the aqueous conversion of [VO(SO4)(H2O)4] (distorted octahedral, doublet, ligand bound by 1 sulfuryl O) to [VO(SO4)(H2O)3] (octahedral, doublet, ligand bound by 2 sulfuryl O), balanced by liquid water; ligand, in any protonation state: sulfate by ωB97M-V/SMD//B3LYP-D4 with no outer waters (remark: not checked against measurements) => standard Gibbs energy change at 25 °C 0.7 kJ/mol
the aqueous conversion of [WCl2(OH)4]²⁻ (octahedral, triplet) to [WOCl2(OH)2]²⁻ (trigonal bipyramidal, singlet), balanced by liquid water by LC-ωPBE-D3(BJ)/SMD//B3LYP-D4 with no outer waters (remark: not checked against measurements) => standard Gibbs energy change at 25 °C 61.4 kJ/mol
aqueous conversion of [Zr(HPO4)(OH)(H2O)4]⁺ (pentagonal bipyramidal, singlet, ligand bound by 2 phosphoryl O, protonated at phosphoryl O) to [Zr(HPO4)(OH)(H2O)5]⁺ (dodecahedral, singlet, ligand bound by 2 phosphoryl O, protonated at phosphoryl O), balanced by liquid water; ligand, in any protonation state: phosphate by LC-ωPBE-D3(BJ)/SMD//B3LYP-D4 with no outer waters (remark: not checked against measurements) => standard Gibbs energy change at 25 °C 24.1 kJ/mol
the aqueous conversion of [WO2(C6H4NO2)(OH)2]⁻ (distorted octahedral, singlet, ligand bound by 1 carboxyl O and 1 ring N) to [WO3(C6H4NO2)]⁻ (trigonal bipyramidal, singlet, ligand bound by 1 carboxyl O and 1 ring N), balanced by liquid water; ligand, in any protonation state: picolinate by LC-ωPBE-D3(BJ)/SMD//B3LYP-D4 with no outer waters (remark: not checked against measurements) => standard Gibbs energy change at 25 °C 14.2 kJ/mol
the aqueous conversion of [La(H2PO4)2(H2O)7]⁺ (tricapped trigonal prismatic, singlet, ligand bound by 2 phosphoryl O, protonated at phosphoryl O ×4) to [La(H2PO4)2(H2O)5]⁺ (dodecahedral, singlet, ligand bound by 3 phosphoryl O, protonated at phosphoryl O ×4), balanced by liquid water; ligand, in any protonation state: phosphate by r2SCAN-D4/SMD//B3LYP-D4 with no outer waters (remark: not checked against measurements) => standard Gibbs energy change at 25 °C -2.4 kJ/mol
aqueous conversion of [Zr(C6H4NO2)(OH)(H2O)5]²⁺ (dodecahedral, singlet, ligand bound by 1 carboxyl O and 1 ring N) to [Zr(C6H5NO2)(OH)2(H2O)4]²⁺ (capped octahedral, singlet, ligand bound by 1 carboxyl O, protonated at ring N), balanced by liquid water; ligand, in any protonation state: picolinate by ωB97M-V/SMD//B3LYP-D4 with no outer waters (remark: not checked against measurements) => standard Gibbs energy change at 25 °C 17.7 kJ/mol
the aqueous conversion of [Ce(C4H4O5)(H2O)6]⁺ (tricapped trigonal prismatic, doublet, ligand bound by 1 alcohol OH and 2 carboxyl O, protonated at coordinated alcohol O) to [Ce(C4H4O5)(H2O)7]⁺ (dodecahedral, doublet, ligand bound by 1 carboxyl O, protonated at alcohol O), balanced by liquid water; ligand, in any protonation state: L-malate by LC-ωPBE-D3(BJ)/SMD//B3LYP-D4 with no outer waters (remark: not checked against measurements) => standard Gibbs energy change at 25 °C 12.8 kJ/mol
aqueous conversion of [Mn(C6H4O2)2(H2O)]²⁻ (trigonal bipyramidal, sextet, ligand bound by 4 phenolic O) to [Mn(C6H4O2)2(H2O)2]²⁻ (octahedral, sextet, ligand bound by 4 phenolic O), balanced by liquid water; ligand, in any protonation state: catecholate by ωB97M-V/SMD//B3LYP-D4 with 12 explicit outer waters and a learned potential's vibrations (remark: not checked against measurements; unsure by about 10 kJ/mol) => standard Gibbs energy change at 25 °C 12.0 kJ/mol
aqueous conversion of [Ce(C2H5O7P2)(H2O)6] (dodecahedral, doublet, ligand bound by 2 phosphoryl O, protonated at alcohol O and phosphoryl O) to [Ce(C2H5O7P2)(H2O)5] (capped trigonal prismatic, doublet, ligand bound by 2 phosphoryl O, protonated at alcohol O and phosphoryl O), balanced by liquid water; ligand, in any protonation state: 1-hydroxyethane-1,1-diphosphonate by ωB97M-V/SMD//B3LYP-D4 with no outer waters (remark: not checked against measurements) => standard Gibbs energy change at 25 °C 2.8 kJ/mol
aqueous conversion of [Ru(NH3)4(H2O)2]⁴⁺ (octahedral, triplet) to [Ru(NH3)4(H2O)3]⁴⁺ (capped trigonal prismatic, singlet), H₂O(l) used to balance the equation by PBE0-D3(BJ)/SMD//B3LYP-D4 with no outer waters (remark: not checked against measurements) => standard Gibbs energy change at 25 °C 31.4 kJ/mol
aqueous conversion of [Ca(C2HO4)(H2O)6]⁺ (dodecahedral, singlet, ligand bound by 2 carboxyl O, protonated at carboxyl O) to [Ca(C2HO4)(H2O)5]⁺ (pentagonal bipyramidal, singlet, ligand bound by 2 carboxyl O, protonated at carboxyl O), balanced by liquid water; ligand, in any protonation state: oxalate by r2SCAN-D4/SMD//B3LYP-D4 with no outer waters (remark: not checked against measurements) => standard Gibbs energy change at 25 °C 0.7 kJ/mol
aqueous conversion of [Sn(C2H3O2)2(OH)2(H2O)2] (octahedral, singlet, ligand bound by 2 carboxyl O) to [Sn(C2H3O2)2(OH)2] (octahedral, singlet, ligand bound by 4 carboxyl O), balanced by liquid water; ligand, in any protonation state: acetate by PBE0-D3(BJ)/SMD//B3LYP-D4 with no outer waters (remark: not checked against measurements) => standard Gibbs energy change at 25 °C -4.7 kJ/mol
aqueous conversion of [Fe(C6H6O7)(H2O)3] (octahedral, quintet, ligand bound by 1 alcohol OH and 2 carboxyl O, protonated at carboxyl O and coordinated alcohol O) to [Fe(C6H6O7)(H2O)4] (octahedral, quintet, ligand bound by 1 alcohol OH and 1 carboxyl O, protonated at carboxyl O and coordinated alcohol O), balanced by liquid water; ligand, in any protonation state: citrate by r2SCAN-D4/SMD//B3LYP-D4 with no outer waters (remark: not checked against measurements) => standard Gibbs energy change at 25 °C 14.6 kJ/mol
the aqueous conversion of [TaO(C2H4NO2)(OH)4]²⁻ (distorted octahedral, singlet, ligand bound by 1 amine N) to [TaO2(C2H4NO2)(OH)2]²⁻ (octahedral, singlet, ligand bound by 1 amine N and 1 carboxyl O), balanced by liquid water; ligand, in any protonation state: glycinate by ωB97M-V/SMD//B3LYP-D4 with no outer waters (remark: not checked against measurements) => standard Gibbs energy change at 25 °C 4.9 kJ/mol
aqueous conversion of [La(C6H4O2)2(H2O)5]⁻ (distorted capped square antiprismatic, singlet, ligand bound by 4 phenolic O) to [La(C6H4O2)2(H2O)5]⁻ (dodecahedral, singlet, ligand bound by 3 phenolic O), ligand, in any protonation state: catecholate by r2SCAN-D4/SMD//B3LYP-D4 with no outer waters (remark: not checked against measurements) => standard Gibbs energy change at 25 °C 7.3 kJ/mol
aqueous conversion of [Ru(NH3)2(H2O)4]⁴⁺ (octahedral, triplet) to [Ru(NH3)2(H2O)5]⁴⁺ (capped trigonal prismatic, singlet), H₂O(l) used to balance the equation by r2SCAN-D4/SMD//B3LYP-D4 with no outer waters (remark: not checked against measurements) => standard Gibbs energy change at 25 °C 55.4 kJ/mol
aqueous conversion of [Te(C4H4O6)(OH)2] (seesaw, singlet, ligand bound by 1 alcohol O and 1 carboxyl O, protonated at alcohol O and carboxyl O) to [Te(C4H4O6)(OH)2(H2O)] (square pyramidal, singlet, ligand bound by 1 alcohol O and 1 carboxyl O, protonated at alcohol O and carboxyl O), balanced by liquid water; ligand, in any protonation state: L-tartrate by ωB97M-V/SMD//B3LYP-D4 with no outer waters (remark: not checked against measurements) => standard Gibbs energy change at 25 °C 10.8 kJ/mol
aqueous conversion of [Fe(C2H3O2)2(H2O)4] (octahedral, quintet, ligand bound by 2 carboxyl O) to [Fe(C2H3O2)2(H2O)3] (octahedral, quintet, ligand bound by 3 carboxyl O), balanced by liquid water; ligand, in any protonation state: acetate by ωB97M-V/SMD//B3LYP-D4 with 12 explicit outer waters and a learned potential's vibrations (remark: not checked against measurements; unsure by about 10 kJ/mol) => standard Gibbs energy change at 25 °C 1.0 kJ/mol
the aqueous conversion of [Co(C3H2O4)(OH)(H2O)3] (octahedral, singlet, ligand bound by 2 carboxyl O) to [Co(C3H2O4)(OH)(H2O)3] (octahedral, quintet, ligand bound by 2 carboxyl O), ligand, in any protonation state: malonate by ωB97M-V/SMD//B3LYP-D4 with no outer waters (remark: not checked against measurements) => standard Gibbs energy change at 25 °C 23.1 kJ/mol
the aqueous conversion of [Ni(NH2OH)(OH)(H2O)4]⁺ (octahedral, triplet, ligand bound by 1 amine N, protonated at O on N) to [Ni(NH2O)(H2O)5]⁺ (octahedral, triplet, ligand bound by 1 amine N), balanced by liquid water; ligand, in any protonation state: hydroxylamine by r2SCAN-D4/SMD//B3LYP-D4 with no outer waters (remark: not checked against measurements) => standard Gibbs energy change at 25 °C 22.1 kJ/mol
aqueous conversion of [Mn(C2H3O2)2(H2O)3] (octahedral, sextet, ligand bound by 3 carboxyl O) to [Mn(C2H3O2)2(H2O)4] (octahedral, sextet, ligand bound by 2 carboxyl O), balanced by liquid water; ligand, in any protonation state: acetate by ωB97M-V/SMD//B3LYP-D4 with 12 explicit outer waters and a learned potential's vibrations (remark: not checked against measurements; unsure by about 10 kJ/mol; a structure keeps a stray imaginary mode) => standard Gibbs energy change at 25 °C 11.0 kJ/mol
aqueous conversion of [Sr(C2HO4)(H2O)6]⁺ (dodecahedral, singlet, ligand bound by 2 carboxyl O, protonated at carboxyl O) to [Sr(C2HO4)(H2O)7]⁺ (dodecahedral, singlet, ligand bound by 1 carboxyl O, protonated at carboxyl O), balanced by liquid water; ligand, in any protonation state: oxalate by r2SCAN-D4/SMD//B3LYP-D4 with no outer waters (remark: not checked against measurements) => standard Gibbs energy change at 25 °C 13.8 kJ/mol
aqueous conversion of [Sn(CH2N5)(CH3N5)(OH)] (distorted trigonal pyramidal, singlet, ligand bound by 2 ring N, protonated at ring N) to [Sn(CH2N5)2(H2O)2] (seesaw, singlet, ligand bound by 2 ring N), balanced by liquid water; ligand, in any protonation state: 5-aminotetrazolate by PBE0-D3(BJ)/SMD//B3LYP-D4 with no outer waters (remark: not checked against measurements) => standard Gibbs energy change at 25 °C 16.1 kJ/mol
the aqueous conversion of [TaO(C9H6NO)(OH)3]⁻ (distorted octahedral, singlet, ligand bound by 1 phenolic O and 1 ring N) to [Ta(C9H6NO)(OH)5]⁻ (octahedral, singlet, ligand bound by 1 phenolic O), balanced by liquid water; ligand, in any protonation state: 8-hydroxyquinolinate by ωB97M-V/SMD//B3LYP-D4 with no outer waters (remark: not checked against measurements) => standard Gibbs energy change at 25 °C 34.1 kJ/mol
aqueous conversion of [Ca(C2H4O7P2)(H2O)5]²⁻ (pentagonal bipyramidal, singlet, ligand bound by 2 phosphoryl O, protonated at alcohol O) to [Ca(C2H4O7P2)(H2O)4]²⁻ (pentagonal bipyramidal, singlet, ligand bound by 3 phosphoryl O, protonated at alcohol O), balanced by liquid water; ligand, in any protonation state: 1-hydroxyethane-1,1-diphosphonate by PBE0-D3(BJ)/SMD//B3LYP-D4 with no outer waters (remark: not checked against measurements) => standard Gibbs energy change at 25 °C 0.2 kJ/mol
aqueous conversion of [Ca(NO3)(OH)(H2O)5] (distorted pentagonal bipyramidal, singlet, ligand bound by 1 O) to [Ca(NO3)(OH)(H2O)6] (dodecahedral, singlet, ligand bound by 1 O), balanced by liquid water; ligand, in any protonation state: nitrate by PBE0-D3(BJ)/SMD//B3LYP-D4 with no outer waters (remark: not checked against measurements) => standard Gibbs energy change at 25 °C 17.7 kJ/mol
the aqueous conversion of [La(C10H12N2O8)(H2O)3]⁻ (roughly capped square antiprismatic, singlet, ligand bound by 2 amine N and 4 carboxyl O) to [La(C10H12N2O8)]⁻ (octahedral, singlet, ligand bound by 2 amine N and 4 carboxyl O), balanced by liquid water; ligand, in any protonation state: ethylenediaminetetraacetate by PBE0-D3(BJ)/SMD//B3LYP-D4 with no outer waters (remark: not checked against measurements) => standard Gibbs energy change at 25 °C -14.3 kJ/mol
aqueous conversion of [Ba(C2H5O7P2)(H2O)6]⁻ (distorted dodecahedral, singlet, ligand bound by 2 phosphoryl O, protonated at alcohol O and phosphoryl O) to [Ba(C2H5O7P2)(H2O)5]⁻ (dodecahedral, singlet, ligand bound by 3 phosphoryl O, protonated at alcohol O and phosphoryl O), balanced by liquid water; ligand, in any protonation state: 1-hydroxyethane-1,1-diphosphonate by ωB97M-V/SMD//B3LYP-D4 with no outer waters (remark: not checked against measurements) => standard Gibbs energy change at 25 °C -7.7 kJ/mol
the aqueous conversion of [Co(C2H7NO)2(H2O)2]³⁺ (octahedral, singlet, ligand bound by 2 alcohol OH and 2 amine N, protonated at coordinated alcohol O ×2) to [Co(C2H7NO)2(H2O)3]³⁺ (octahedral, quintet, ligand bound by 1 alcohol O, 1 alcohol OH and 1 amine N, protonated at amine N and coordinated alcohol O), balanced by liquid water; ligand, in any protonation state: ethanolamine by LC-ωPBE-D3(BJ)/SMD//B3LYP-D4 with no outer waters (remark: not checked against measurements) => standard Gibbs energy change at 25 °C 61.0 kJ/mol
the aqueous conversion of [Pt(C5H7O2)(OH)3(H2O)2] (octahedral, singlet, ligand bound by 1 C) to [Pt(C5H7O2)(OH)3(H2O)] (octahedral, singlet, ligand bound by 2 carbonyl O), balanced by liquid water; ligand, in any protonation state: acetylacetonate by ωB97M-V/SMD//B3LYP-D4 with 12 explicit outer waters and a learned potential's vibrations (remark: not checked against measurements; unsure by about 10 kJ/mol) => standard Gibbs energy change at 25 °C 1.0 kJ/mol
aqueous conversion of [ReO3(C3H3O4)(H2O)2] (distorted octahedral, singlet, ligand bound by 1 carboxyl O, protonated at carboxyl O) to [ReO3(C3H3O4)(H2O)] (octahedral, singlet, ligand bound by 2 carboxyl O, protonated at carboxyl O), balanced by liquid water; ligand, in any protonation state: malonate by PBE0-D3(BJ)/SMD//B3LYP-D4 with no outer waters (remark: not checked against measurements) => standard Gibbs energy change at 25 °C -1.2 kJ/mol
the aqueous conversion of [Sn(CH2N5)(OH)(H2O)2] (distorted seesaw, singlet, ligand bound by 1 ring N) to [Sn(CH2N5)(OH)(H2O)] (trigonal pyramidal, singlet, ligand bound by 1 ring N), balanced by liquid water; ligand, in any protonation state: 5-aminotetrazolate by ωB97M-V/SMD//B3LYP-D4 with no outer waters (remark: not checked against measurements) => standard Gibbs energy change at 25 °C -0.7 kJ/mol